crystal & symmetry & system & functional & remark & result \\
\hline
4H-SiC & P63mc & (Al_Si + C_i) complex, 4H polytype, charge 0, spin 1/2, on the quasi-cubic site of Si, about Cs symmetry, nucleus: C with 4 Si at 1.86 to 1.90 Å, 3.02 Å from the atom with the most spin, mean of 2 alike & PBEsol on HSE06 geometries & - & isotropic HFCC for ¹³C 8.53 MHz; ¹³C anisotropic hyperfine parameter b (A∥ = a + 2b) 1.90 MHz; site spin magnetisation (Voronoi-cell integration) 0.018 electrons \\
a-Al2O3 with an OH site density of 7.2 sites/nm² & - & reaction acetone → C3H5O* + H* (as an enolate), supercell area of 1.11 nm² & r2SCAN+rVV10 & one patch of a glass that a learned potential made; other bonds change too; the slab has a lower form & dTS(H–O) of the bond formed in the reaction 1.23 Å; dTS(O–Al) of the bond formed in the reaction 1.84 Å; C–H separation at the saddle point for the bond that breaks 1.45 Å; lower bound on the imaginary frequency of the transition state 1042 cm-1 \\
decomposition of adsorbed Al(CH3CH(CH2)CH3)3Br to adsorbed Al(CH3CH(CH2)CH3)2Br and adsorbed CH3CH(CH2)CH3 on Al3Ta(110) with Al termination & - & - & harmonic transition-state theory on rev-vdW-DF2 & this method missed its lab check on barriers; only an estimate, as no saddle converged & log₁₀ of the forward rate constant kf (s⁻¹) at 200 °C 7.4; log₁₀ of the forward rate constant kf (s⁻¹) at 300 °C 8.3; log₁₀ of the forward rate constant kf (s⁻¹) at 400 °C 8.9; 300 °C reverse rate constant per site at unit coverages, log10(k/s⁻¹) 3.9 \\
gaseous InMe2⁻ & - & singlet, anion of: dimethylindium & ωB97X-D3(BJ) & - & distance from central In to ligand C 2.286 Å; C-In-C bond angle 92 deg \\